First-principles data

PBEsol on HSE06 geometries predicts that Mo on Ga's site in β-Ga2O3 [C2/m] (charge +1, spin 1, on the Ga site with 6 O at a mean 2.00 Å, about C1 symmetry, nucleus: Ga with 4 O at 1.82 to 1.87 Å, 3.4 Å from the atom with the most spin) has a spin-up minus spin-down electron count in the atom's Voronoi cell of 0.008 electrons. LAK on r²SCAN geometries predicts that an In atom (bonded to 5 O; 2.22 Å from the defect) at an O vacancy holding one H (charge +1; as H on metal; the missing O was bonded to 2 In and 2 Zn; nearest metals Zn at 1.9 Å, Zn at 2.0 Å, In at 2.2 Å, In at 2.4 Å and Ga at 3.3 Å) in amorphous In-Ga-Zn oxide (In:Ga:Zn = 5:1:3) (remark: such values missed their lab check, which had only other elements; a learned potential made the glass) has a nuclear quadrupole interaction constant C_Q(¹¹⁵In) of -204 MHz. r²SCAN ΔSCF on r²SCAN+rVV10 geometries predicts that a surface Ge atom (bonded to 3 Ge, and to Cl of the adsorbate; 0.6 Å below the adsorbate-free surface's top heavy atom; one of 3 alike) beside reacted GeCl4 (split into Cl2Ge (on Ge) and 2 × Cl (on Ge)) on clean Ge(100)-p(2×2) with buckled dimers (coverage 0.78 × 10¹⁴ cm⁻²) (remark: its lab check passed, but had no case like this; a 3p hole stands in for the 3d one; other products may be lower) has a Ge 3d5/2 binding energy (referenced to the vacuum level of the adsorbate-free surface, calibrated to one measured line) of 34.29 eV, a Ge 3d5/2 BE shift from the substrate signal of 0.49 eV, a Ge 3d5/2 initial-state shift vs. the substrate line of 0.50 eV and a final-state term of ΔEB(Ge 3d5/2) relative to the substrate peak of -0.01 eV. DFT (r2SCAN) gives diffusion of Mo through the fcc Ir lattice (remark: this method missed its lab check) a migration energy of the Mo–vacancy pair on Ir sites of 3.04 eV. G0W0@r²SCAN + r²SCAN+rVV10 relaxation energies gives a C-for-Mg substitution in ordered Mg₀.₇₅Cd₀.₂₅Te [P-43m] (chemically ordered alloy) (remark: spin-orbit coupling matters here, and is left out; the host's gap may be too narrow; not converged with the cell's size; not checked against measurements) a double donor level (2+/1+) above Ev of 0.94 eV and a donor level (1+/0) above Ev of 1.30 eV. DD-PBE0 on HSE06 geometries predicts that interstitial Pt in alpha-Al2O3 [R-3c] (charge +1, spin 1/2, about C1 symmetry, nucleus: O with 4 Al at 1.91 to 2.03 Å and 1 Pt at 2.31 Å, 2.31 Å from the atom with the most spin) has a ¹⁷O hyperfine coupling (Axx + Ayy + Azz)/3 of -62.0 MHz, a ¹⁷O dipolar hyperfine coupling T (A∥ = a_iso + 2T) of -13.7 MHz, a ¹⁷O nuclear quadrupole coupling e²Qq/h of 1.58 MHz and a spin-up minus spin-down electron count in the atom's Voronoi cell of 0.082 electrons. HSE06+rVV10 on r²SCAN+rVV10 geometries gives lone calcium atom on a free-standing one-layer 1T-HfSe₂ membrane with two Se vacancies, one in each face and as near each other as possible (as adsorbed, periodic sheet model with 46 atoms) (remark: the spin state depends on the k-mesh) a HOMO energy relative to the vacuum level on the atom's side of -4.19 eV and an absolute LUMO level on the vacuum scale, atom side of -3.91 eV. ωB97M-V//ωB97X-D3(BJ) predicts that O + IrH(CO)₄ → OH + Ir(CO)₄ (abstraction, gas phase) (remark: this method missed its lab check on transition metals' reaction enthalpies; strong spin-orbit coupling is left out) has a ΔrH(298 K) of -117.1 kJ mol⁻¹, a Gibbs free energy of reaction at 100 °C and 1 bar of -125.3 kJ mol⁻¹, a Gibbs free energy of reaction at 200 °C and 1 bar of -127.4 kJ mol⁻¹, a Gibbs free energy of reaction at 300 °C and 1 bar of -129.5 kJ mol⁻¹ and a Gibbs free energy of reaction at 400 °C and 1 bar of -131.5 kJ mol⁻¹. RPBE//rev-vdW-DF2 gives the reaction AlH2(CH3)* → AlH2* + CH3* on Al/Cu-terminated η2-CuAl(001) (axes b < c < a) an activation barrier relative to the adsorbed reactant of 0.96 eV and an apparent activation barrier, referenced to the gas-phase reactant of -0.76 eV. RPBE gives BaTiO₃ [P4mm] (tetragonal perovskite, shear loading on (011) toward [100] with all other stresses fully relaxed) (remark: in r2SCAN the structure is unstable, or nearly so, even before it's strained; the structure may change to another form before the highest stress; past the peak, where the crystal may have given way) a true shear stress τ at γ = 11.8% of 5.80 GPa. r²SCAN+rVV10 predicts that the reaction Co* + ZrCl4(g) → [1 Zr in Co's place, with 2 Cl adsorbed]* + CoCl2(g) at a top Co atom (originally bonded to 5 O) on bare (100) facet of CoO (1.42 nm² surface cell) (remark: not checked against measurements) has a calculated reaction energy of the conversion reaction of -1.78 eV. PBEsol on rescaled r²SCAN geometries predicts that one sulfur atom captured by a single vacancy in Ru [P6₃/mmc] (vacancy creation plus S insertion from a S₂ gas reservoir, S–Ru coordination number 9) (remark: not checked against measurements) has a heat of solution without zero-point correction of 0.85 eV and a solution energy including r2SCAN zero-point energy of 0.86 eV. PBEsol ΔSCF on r²SCAN+rVV10 geometries predicts that a C atom (in CH3In; bonded to 3 H and In) of the adsorbed product of the step InMe2* → InMe* + Me* (earlier: InMe3 dissociates at its bond to Me) on clean TiN(100) slab (coverage 0.86 × 10¹⁴ cm⁻²) (remark: not checked against measurements; the program warned about the relaxation's electronic state; the product may have lower forms) has an EB(C 1s) + Φ(adsorbate-free surface) − EB(C 1s, C bonded to 3 H and In in gas-phase InMe3) of -2.62 eV. r²SCAN+rVV10 predicts that the etch step COF2(g) → COF (on 1 As) + F (on 1 Ga) (COF2 breaking its C-F bond) on unpassivated GaAs(110) surface (1.35 nm² surface cell) has an out-of-plane dipole change per cell with the reaction products still adsorbed (relative to the surface before reaction, positive outwards) of -0.27 e Å. r²SCAN+rVV10 predicts that Er-substituted polar orthorhombic HfO₂ with Er on 6.25% of cation sites and 1.56% of the O sites vacant to compensate it (film orientation (001), biaxial strain -2%, one Hf₃₀Er₂O₆₃ SQS, switching path: uniform, polar ↔ spacer layer swap) has a mean anion displacement between the two polarization states, relative to the cations of 0.567 Å and an average dynamical charge per anion along the switching path of -2.02 e. DFT (r2SCAN) gives a Sb-for-Ga substitution in InGaZnO₄ [P2/m] (Ga/Zn row ordering, q = 0) (remark: such values missed their lab check) an O 1s initial-state CLS (binding-energy scale, perfect-crystal reference) of one atom at a distance of 2.0 Å from the defect centre of 0.37 eV, an initial-state O 1s ΔBE referenced to the defect-free host (1 atom, distance to defect center 2.1 Å, algebraic minimum over 2 nonequivalent sites at that distance) of -0.23 eV, an initial-state O 1s core-level binding energy shift relative to the pristine crystal for an atom 2.1 Å from the defect center (higher value of 2 inequivalent site types at that distance) of 0.19 eV, an O 1s initial-state CLS (binding-energy scale, perfect-crystal reference) of one atom at a distance of 2.2 Å from the defect centre of -0.25 eV, an O 1s initial-state CLS (binding-energy scale, perfect-crystal reference) of one atom at a distance of 2.3 Å from the defect centre of 0.25 eV and an O 1s initial-state CLS (binding-energy scale, perfect-crystal reference) of one atom at a distance of 3.6 Å from the defect centre of -0.03 eV. r²SCAN+rVV10 gives the band of the twist of GeH2 bonded to two Ge (one mode per cell) at the reacting site after the step Ge2H6(g) → Ge2H5* + H* (at the two atoms of one dimer (bare Ge and bare Ge)) on otherwise H-passivated Si(001)-(2×1) surface (cell area 2.4 nm²) (remark: not checked against measurements; the product may have lower forms) an integrated IR absorption intensity per cell, polarised along the surface normal of 11 km/mol. DFT (r2SCAN) gives a Sr-for-Al substitution in MgAl₂O₄ spinel a nearest-neighbour Sr–O distance, charge state 0 of 2.25 Å and a strontium displacement from the lattice site in the 0 charge state of 0.07 Å. LAK + Landauer transport gives Ta at the Σ7 (321) symmetric tilt boundary with a [-111] tilt axis in fcc rhodium (on Rh sites, solute coverage 3.7 atoms/nm²) (remark: the same calculation in r2SCAN missed its lab check on pure metals' clean boundaries; may not be converged) an additional specific resistance due to the solute of 0.132 fΩ m², a RA of 0.627 fΩ m², a mean electron reflection probability of 59.3 % and a Landauer–Büttiker conductance per unit area of 0.9464 ×10¹⁵ S/m². RPBE//rev-vdW-DF2 predicts that CH₂CH* splitting into CH₂* and CH* on the (110) facet of D0₂₃-ZrAl₃, Al-terminated has an activation barrier relative to the adsorbed reactant of 1.44 eV. hybrid DFT (HSE06) gives H interstitial near the Si(001) interface with HfSiO₄ (4.1 Å into the amorphous HfSiO4 from interface 2, the lower (001) face of Si against HfSiO4, bonded to 1 O at charge +1, bonded to 1 Hf + 1 Si at charge -1, Fermi level at the VBM of Si, against H2 molecules) (remark: one site in one model; includes a wider rearrangement of the stack; not checked against measurements) a formation energy (q = +1) of -0.70 eV. DFT (r2SCAN) predicts that a N-for-O substitution paired with a Si-for-Zn substitution in B4 ZnO (charge +1, Cs symmetry, local vibrational mode: the 10th highest of 10, in a phonon gap) has a fraction of the mode's kinetic energy on a Zn atom 1.98 Å from the defect's N atom of 0.07 and a fractional contribution of the defect's nitrogen atom to the kinetic energy of the mode of 0.06. LAK on r²SCAN geometries predicts that an O atom (bonded to 1 In and 3 Zn; 3.47 Å from the defect) at an O vacancy with one H 4.2 Å away (charge -1; as H on metal; the missing O was bonded to 1 In and 3 Zn; the metals nearest to the vacant site are Ga at 1.5 Å, In at 1.8 Å, Zn at 2.5 Å, Zn at 2.6 Å and Zn at 3.3 Å) in amorphous oxide with a metal composition of In:Ga:Zn = 1:1:4 (remark: such values missed their lab check; a learned potential made the glass; metals trap two of the electrons, and in HSE06 such forms are almost never as stable as charge +1) has a ¹⁷O quadrupolar coupling constant C_Q of -1.67 MHz. r²SCAN on r²SCAN+rVV10 geometries gives a freestanding (100)-oriented film of rocksalt AlN (Fm-3m, 8 cation layers thick) ((2×2) surface cell of 32 Å², 2 HF adsorbed per side) (remark: not checked against measurements; it may have no barrier to the lower form; only metastable) a surface energy σ (mean of both faces, relative to the crystal and free HF at 0 K) of 0.05 J m-2, a ΔE vs. bulk WZ (P63mc) + free HF at 0 K of 337.0 meV per cation and a ΔE_ads per HF vs. the bare slab (exothermic if negative) of -1.513 eV. RPBE on rescaled r²SCAN geometries predicts that vacancy-trapped iodine in cubic platinum (Pt) [Fm-3m] (vacancies in thermal equilibrium, I2 partial pressure of 1 bar, neglecting compound formation) (remark: not checked against measurements; run without spin, though r2SCAN would give the crystal moments) has a log₁₀ ceq (dissolved I atoms per host atom, T = 100 °C) of -38.3, a log₁₀ ceq (dissolved I atoms per host atom, T = 400 °C) of -23.0 and a log₁₀ ceq (dissolved I atoms per host atom, T = 800 °C) of -15.8. r²SCAN with half a core hole gives an O atom (neighbours Ga at 1.82 Å (which has 4 O), In at 2.11 Å (6 O), In at 2.19 Å (5 O)) in amorphous oxide with a metal composition of In:Ga:Zn = 3:1:1 (quenched structure 7, no defects, broadening of 1 eV, energy axis shifted so the ZnO peak matches experiment) (remark: such values missed their lab check; a learned potential made the glass) an oxygen K-edge photoabsorption onset (defined by σ reaching 0.25 Mb) of 532.20 eV, an O K-edge XAS centroid (528–548 eV) of 538.62 eV, an oxygen K-edge absorption peak energy (1st of 2 peaks) of 534.6 eV and an E_peak (O K-edge XAS, 2nd of 2 peaks) of 539.5 eV. ωB97M-V/SMD//B3LYP-D4 predicts that the aqueous cleavage of the Si-O bond of Si(OH)F2-OH by HO2⁻ (keeping its O-O bond) (3 additional explicit water molecules, 1 M etchant, associative mechanism) (remark: this method missed its lab check) has a ΔE_elec of the reactant complex vs. separated reactants of -97.7 kJ mol⁻¹, an electronic energy of the first saddle point (Si–O bond formation) measured from the separated reactants of -55.0 kJ mol⁻¹, an electronic energy of the intermediate (IM, adduct) relative to the separated-reactant asymptote of -107.8 kJ mol⁻¹, an electronic energy of the second transition state (Si–O bond breaking with hydrogen transfer) with respect to the isolated reactants of -25.8 kJ mol⁻¹ and an Eel(product complex) − Eel(separated reactants) of -74.3 kJ mol⁻¹. PBE0-D3(BJ)/SMD//B3LYP-D4 predicts that the breaking of the Si-P bond of SiF₃-PH₂ by H2O in water, with SiF₃-PH₂ as a cluster model of P-doped silicon (neat H₂O, associative path, 3 added explicit H₂O) (remark: this method missed its lab check; in ωB97M-V/SMD it lies below a neighboring minimum, so is no barrier from that side) has a ΔG(separated reactants → TS2) at 25 °C (H transfer) of 9.0 kJ mol⁻¹. hybrid DFT (HSE06) predicts that Si on C's site next to interstitial O in 4H-SiC [P63mc] (4H polytype, charge +1, spin 1/2, on the quasi-cubic site of C, about C1 symmetry, nucleus: Si with 3 C at 1.85 to 1.90 Å, 1 O at 1.96 Å and 1 Si at 2.28 Å, 2.28 Å from the atom with the most spin) (remark: this charge is never the stable one) has a spin-up minus spin-down electron count in the atom's Voronoi cell of 0.175 electrons, a local s-channel spin population (PAW-sphere projection) of 0.006 electrons, a spin-up minus spin-down p occupation in the atom's PAW sphere of 0.065 electrons and a d-orbital spin population in the atom's PAW sphere of 0.023 electrons. transition-state theory on r²SCAN+rVV10 predicts that the reaction W-O + H2S → W-SH + H-O of one molecule with one W-O bond in amorphous WO3 (at one 1.81 Å bond picked as typical, with the attacked W bonded to 4 O, and the leaving O to 2 W at an angle of 124° to the bond) (remark: not checked against measurements; a learned potential made the glass; its cells are open ones, with large voids; the attacked bond doesn't fully break; no tunnelling or back reaction) has a log10(A/s⁻¹) at 25 °C (ZPE term included in A) of 14.0, a log10(A/s⁻¹) at 400 °C (ZPE term included in A) of 13.2 and a log10(A/s⁻¹) at 900 °C (ZPE term included in A) of 12.9. PBEsol (partly with r²SCAN force constants) + T-matrix and Boltzmann transport predicts that Ge on Zr's site in monoclinic ZrO2 [P21/c] (neutral, 1e20 defects/cm³) (remark: the same calculation in r2SCAN missed its lab check; the host's anharmonic force constants fit less well than usual) has a defect contribution to the mean phonon scattering rate at 1.5 THz of 1.0 ns⁻¹, a defect contribution to the mean phonon scattering rate at 2 THz of 3.2 ns⁻¹, a defect contribution to the mean phonon scattering rate at 3 THz of 31 ns⁻¹, a defect contribution to the mean phonon scattering rate at 4 THz of 70 ns⁻¹, a defect contribution to the mean phonon scattering rate at 6 THz of 72 ns⁻¹ and a defect contribution to the mean phonon scattering rate at 8 THz of 110 ns⁻¹. RPBE on rescaled r²SCAN geometries gives an interstitial F atom in TiTaN₂ [I4₁/amd] (ground-state site, F source gas: F₂) (remark: not checked against measurements; the real crystal is probably full of vacancies, unlike this ideal one) a heat of solution without zero-point correction of 1.85 eV and a solution energy including r2SCAN zero-point energy of 1.90 eV.